DFT results

Compound; System; Theory; Result
gaseous Ti(NH2)(NMe2); name: amido(dimethylamido)titanium; ωB97M-V//ωB97X-D3(BJ); "weight of Ti-centered 4s orbitals in the relaxed anion's excess-electron orbital 55 %; weight of Ti-centered 3d orbitals in the relaxed anion's excess-electron orbital 20 %; fraction of the relaxed anion's excess-electron orbital outside the occupied free-atom shells 21 %; r_rms of the extra electron's orbital in the relaxed anion 2.9 angstrom"
gaseous Ti(NH2); name: amidotitanium; ωB97M-V//ωB97X-D3(BJ); "weight of Ti-centered 4s orbitals in the relaxed anion's excess-electron orbital 76 %; weight of Ti-centered 3d orbitals in the relaxed anion's excess-electron orbital 4 %; fraction of the relaxed anion's excess-electron orbital outside the occupied free-atom shells 18 %; r_rms of the extra electron's orbital in the relaxed anion 2.8 angstrom"
gaseous TiCl(OH); name: chloro(hydroxo)titanium; ωB97M-V//ωB97X-D3(BJ); "weight of Ti-centered 4s orbitals in the relaxed anion's excess-electron orbital 60 %; weight of Ti-centered 3d orbitals in the relaxed anion's excess-electron orbital 35 %; fraction of the relaxed anion's excess-electron orbital outside the occupied free-atom shells 5 %; r_rms of the extra electron's orbital in the relaxed anion 2.2 angstrom"
gaseous TiH; name: titanium monohydride; ωB97M-V//ωB97X-D3(BJ); "weight of Ti-centered 4s orbitals in the relaxed anion's excess-electron orbital 63 %; weight of H-centered 1s orbitals in the relaxed anion's excess-electron orbital 9 %; weight of Ti-centered 3d orbitals in the relaxed anion's excess-electron orbital 6 %; fraction of the relaxed anion's excess-electron orbital outside the occupied free-atom shells 22 %; r_rms of the extra electron's orbital in the relaxed anion 2.8 angstrom"